Simulation summary

| Formula | Symmetry | Case | Theory | Remark | Result |
|---|---|---|---|---|---|
| aluminum nitride | - | point defect Na$_{Al}$, net spin 3 μB at charge +1 and 2 μB at charge 0 | DFT-HSE06 | the spin is unsure; such energies were too low in their lab check | photon energy of vertical emission on electron capture at charge +1, if radiative 4.13 eV; vertical optical transition energy for electron ionization at q = 0 5.29 eV; vertical emission energy for radiative capture of a hole by the defect in charge state 0 0.31 eV; vertical photoionization energy for hole emission from charge state +1 1.46 eV |
| reaction Ti(N(CH3)2)3(Cp)* + H* → Ti(N(CH3)2)3* + CpH* on Si-terminated C49-TiSi2(021) (axes a < c < b) | - | - | rev-vdW-DF2 | this method puts whole depositions too far uphill | reaction energy for separately adsorbed reactants and products -0.71 eV |
| bilayer of H-MoSeTe (Te-Mo-Se from the bottom) on H-MoSeTe (Se-Mo-Te from the bottom) sliding from AbA BcB to AbA CaC stacking | - | sites lettered from the bottom, anions in capitals | optB86b-vdW | not checked against measurements | in-plane lattice constant held at the single-layer value 3.405 angstrom; Δ(V$_{vac}$,top − V$_{vac}$,bottom) 63.0 mV; switchable P_2D (half the absolute change in vertical dipole per area) 0.279 pC/m; C11 component of the monolayer's 2D stiffness tensor 102.0 N/m; C12 component of the monolayer's 2D stiffness tensor 21.4 N/m |
| diffusion of the pair of substitutional Cl and a vacancy on Ni sites along the (011) twin boundary in MnP-type NiSi | - | - | RPBE | not checked against measurements; may depend on the cell's width; the defect's lowest form includes an antisite, and might come apart | segregation energy relative to the same defect in bulk NiSi (negative = favourable) -0.68 eV |
| HF-assisted oxidation by H$_{2}$O$_{2}$ in water of the Si-Ge bond in a SiH(GeH$_{3}$)(OH)-GeH$_{3}$ cluster representing SiGe | - | 3 further explicit waters, etchant at 1 mol/L, its parts already together, multistep oxidation | ωB97M-V/C-PCM//B3LYP-D4 | this method missed its lab check | relative Gibbs energy of the pre-reactive complex (25 °C, separated reactants as zero) 33.8 kJ/mol; first transition-state Gibbs energy referenced to infinitely separated reactants (silicon–oxygen bond formation and 5 hydrogen transfers, 25 °C) 75.2 kJ/mol; relative Gibbs energy of the intermediate adduct (25 °C, separated reactants taken as zero) 41.5 kJ/mol; Gibbs free energy of TS2 relative to separated reactants (Ge–O formation, Si–Ge cleavage, O–O cleavage and 3 H transfers, 25 °C) 80.6 kJ/mol; Gibbs free energy change from the separated reactants to the product complex at 25 °C -439.3 kJ/mol |
| aqueous conversion of [MoO(C6H4O2)(OH)(H2O)] (distorted trigonal bipyramidal, doublet, ligand bound by 2 phenolic O) to [MoO(C6H4O2)(OH)(H2O)2] (octahedral, doublet, ligand bound by 2 phenolic O) | - | balanced by liquid water; ligand, in any protonation state: catecholate | ωB97M-V/SMD//B3LYP-D4 with no outer waters | not checked against measurements | ΔG°(25 °C) 5.6 kJ/mol |
| cubic cadmium sulfide | F$\bar{4}$3m, no. 216 | point defect Ca$_{Cd}$ | DFT-HSE06 | - | stable dopant charge state q (the only one) 0.00 e |
| amorphous GaZnO_x (Ga/Zn = 5/1) | - | O atom (bonded to 3 Ga and 1 Zn; 3.43 Å from the defect) at interstitial H (charge +1; as a hydroxyl; nearest metals Ga at 2.3 Å, Zn at 2.4 Å, Zn at 2.8 Å, Ga at 3.0 Å and Ga at 3.3 Å) | DFT-r2SCAN | such values missed their lab check; a learned potential made the glass | ¹⁷O quadrupolar coupling constant C_Q 3.87 MHz; quadrupolar asymmetry parameter η$_{Q}$ 0.55 |
| gas-phase oxidative addition CuCp + H2O → CuHCp(OH) | - | - | CCSD(T)//ωB97X-D3(BJ) | the same calculation in ωB97M-V missed its lab check on transition metals' reaction enthalpies | molar reaction enthalpy Δ$_{r}$H at T = 298 K 43.8 kJ/mol |
| amorphous SiO2 with 1.4 free OH per nm² | - | one impact of a neutral 25 eV Ne atom, incident along the normal, aimed at a point 0.1 Å from the highest Si atom, on a line that passes 1.28 Å from O at the top and 1.96 Å from H 0.1 Å above the top, slab at 0 K, depths below the host's highest atom, negative above it | r2SCAN molecular dynamics | one trajectory, not a mean; a learned potential made the glass | projectile depth at 0.8 fs -2.52 angstrom; projectile depth at 5.1 fs -1.87 angstrom; projectile depth at 9.3 fs -1.23 angstrom; projectile depth at 14 fs -0.59 angstrom; projectile depth at 18.7 fs -0.16 angstrom; projectile depth at 21.2 fs -0.08 angstrom |
| initially clean Cu(111) surface with O at a coverage of 6.1 × 10¹⁴ cm⁻² | - | recoil ejection of Cu from the surface, kick along the outward normal to the Cu atom, which has 9 Cu-Cu and 1 Cu-O bonds to the surface and lies 1.13 Å below the highest atom, 0.66 nm² cell at 0 K | r2SCAN molecular dynamics | not checked against measurements | estimated outward kinetic energy of the ejected Cu atom after a recoil of 7.139 eV 0.37 eV; estimated outward kinetic energy of the ejected Cu atom after a recoil of 7.497 eV 1.01 eV |
| amorphous InGaO_x (In/Ga = 2/1) | - | O atom (bonded to 1 In and 2 Ga at 1.83 to 2.19 Å), defect-free, quenched sample 3 | LAK on r2SCAN geometries | such values missed their lab check; a learned potential made the glass | ¹⁷O quadrupolar coupling constant C_Q 5.79 MHz |